Simulation summary

| formula | case | theory | remark | result |
|---|---|---|---|---|
| amorphous In-Ga-Zn oxide (In:Ga:Zn = 3:1:1) | O atom (bonded to 4 In; 2.63 Å from the defect) at an O vacancy with one H 2.2 Å away (charge -1; as H on metal; the missing O was bonded to 4 In; the metals nearest to the vacant site are In at 1.8 Å, In at 2.0 Å, In at 2.4 Å, In at 2.6 Å and In at 3.7 Å) | LAK on r2SCAN geometries | such values missed their lab check; a learned potential made the glass; it may ionize in a larger cell; metals trap two of the electrons, and in HSE06 such forms are almost never as stable as charge +1 | quadrupole coupling C_Q of ¹⁷O 2.50 MHz |
| amorphous Ga-Zn oxide (Ga:Zn = 5:1) | O atom (bonded to 3 Ga; 3.09 Å from the defect) at interstitial H (charge -1; as a hydroxyl; nearest metals Ga at 2.4 Å, Ga at 2.5 Å, Ga at 2.9 Å, Ga at 3.0 Å and Ga at 3.2 Å) | HSE06 on r2SCAN geometries | such values missed their lab check; a learned potential made the glass; metals trap two of the electrons; includes a lasting rearrangement of the glass | quadrupole coupling C_Q of ¹⁷O 6.04 MHz |
| Ga-Zn-O in the amorphous phase (Ga:Zn at. ratio 2:1) | O atom (bonded to 3 Ga and 1 Zn; to 2 Ga and 2 Zn without the defect; 2.42 Å from the defect) at an O vacancy holding one H (charge +1; as H on metal; the missing O was bonded to 3 Ga; nearest metals Ga at 1.8 Å, Ga at 1.9 Å, Ga at 2.8 Å, Ga at 3.5 Å and Ga at 3.7 Å) | HSE06 on r2SCAN geometries | such values missed their lab check; a learned potential made the glass; includes a lasting rearrangement of the glass | quadrupole coupling C_Q of ¹⁷O -1.90 MHz |
| amorphous In-Ga-Zn oxide (In:Ga:Zn = 3:2:1) | O atom (of a hydroxyl; neighbours Ga at 1.88 Å (which has 4 O), Zn at 2.07 Å (5 O); H at 0.969 Å; 0.97 Å from the defect) at interstitial H (charge +1; as a hydroxyl; nearest metals Ga at 2.4 Å, Zn at 2.5 Å, Ga at 2.8 Å, Zn at 2.9 Å and Ga at 3.1 Å) | HSE06 on r2SCAN geometries | such values missed their lab check; a learned potential made the glass; the sign means little, as η is near 1 | quadrupole coupling C_Q of ¹⁷O -6.55 MHz; field-gradient asymmetry η 0.94 |
| In-Ga-O in the amorphous phase (In:Ga at. ratio 1:5) | O atom (bonded to 3 Ga; 2.60 Å from the defect) at interstitial H (charge +1; as a hydroxyl; nearest metals Ga at 2.3 Å, In at 2.6 Å, Ga at 2.7 Å, In at 2.9 Å and In at 2.9 Å) | LAK on r2SCAN geometries | such values missed their lab check; a learned potential made the glass | quadrupole coupling C_Q of ¹⁷O 5.36 MHz |
| Ga-Zn-O in the amorphous phase (Ga:Zn at. ratio 1:1) | O atom (bonded to 2 Ga and 1 Zn; 3.94 Å from the defect) at an O vacancy holding two H (charge +2; as one H on metal and a hydroxyl; the missing O was bonded to 2 Ga and 1 Zn; nearest metals Ga at 1.7 Å, Ga at 1.9 Å, Zn at 2.3 Å, Zn at 2.7 Å and Ga at 3.4 Å) | r2SCAN meta-GGA | such values missed their lab check; a learned potential made the glass | quadrupole coupling C_Q of ¹⁷O 5.85 MHz; field-gradient asymmetry η 0.27 |
| amorphous In-Ga oxide (In:Ga = 2:1) | O atom (bonded to 2 In and 1 Ga at 1.81 to 2.14 Å), defect-free, quenched sample 7 | LAK on r2SCAN geometries | such values missed their lab check; a learned potential made the glass | quadrupole coupling C_Q of ¹⁷O 5.27 MHz |
| amorphous In-Ga oxide (In:Ga = 1:1) | O atom (bonded to 2 In and 1 Ga; 2.93 Å from the defect) at an O vacancy (charge 0; the missing O was bonded to 1 In and 2 Ga; nearest metals In at 1.3 Å, Ga at 1.6 Å, In at 3.5 Å, Ga at 3.5 Å and Ga at 3.5 Å) | HSE06 on r2SCAN geometries | such values missed their lab check; a learned potential made the glass; includes a lasting rearrangement of the glass | quadrupole coupling C_Q of ¹⁷O 5.26 MHz |
| Ga-Zn-O in the amorphous phase (Ga:Zn at. ratio 1:5) | O atom (bonded to 1 Ga and 3 Zn; 2.80 Å from the defect) at an O vacancy holding one H (charge +1; as H on metal; the missing O was bonded to 1 Ga and 3 Zn; nearest metals Ga at 1.7 Å, Zn at 2.0 Å, Zn at 2.3 Å, Zn at 2.4 Å and Zn at 3.4 Å) | LAK on r2SCAN geometries | such values missed their lab check; a learned potential made the glass | quadrupole coupling C_Q of ¹⁷O 1.70 MHz |
| a-InGaZnO (In:Ga:Zn = 1:3:6) | O atom (bonded to 1 In, 1 Ga and 1 Zn; 1.51 Å from the defect) at interstitial H (charge +1; as a hydroxyl; nearest metals Ga at 2.4 Å, Ga at 2.5 Å, Zn at 2.6 Å, Zn at 2.7 Å and Ga at 2.9 Å) | HSE06 on r2SCAN geometries | such values missed their lab check; a learned potential made the glass | quadrupole coupling C_Q of ¹⁷O 3.98 MHz |
| a-Ga2O3 | O atom (bonded to 3 Ga; 2.86 Å from the defect) at an O vacancy (charge 0; the missing O was bonded to 2 Ga; nearest metals Ga at 1.4 Å, Ga at 1.6 Å, Ga at 2.7 Å, Ga at 3.6 Å and Ga at 3.6 Å) | r2SCAN meta-GGA | such values missed their lab check; a learned potential made the glass | quadrupole coupling C_Q of ¹⁷O 6.53 MHz; field-gradient asymmetry η 0.42 |
| In-Zn-O in the amorphous phase (In:Zn at. ratio 1:2) | O atom (bonded to 2 In and 2 Zn at 2.02 to 2.22 Å), undefected host, quenched structure no. 3 | r2SCAN with semicore states | such values missed their lab check; a learned potential made the glass | quadrupole coupling C_Q of ¹⁷O 2.20 MHz |